DFT results

crystal  system  theory  ¹⁷O A_iso [MHz]  anisotropic part b of the ¹⁷O hyperfine interaction (A∥ = a_iso + 2b) [MHz]  electric quadrupole interaction constant eQV_zz/h of O-17 [MHz]  Voronoi atomic spin population ρ [electrons]
monoclinic hafnia  W substituting for Hf adjacent to S substituting for O (W_Hf–S_O), charge -1, spin 3/2, on the O site with 3 Hf at a mean 2.08 Å, about C1 symmetry, nucleus: O with 3 Hf at 2.04 to 2.11 Å, 3.0 Å from the atom with the most spin  PBEsol on HSE06 geometries  -7.24  -1.32  2.26  0.045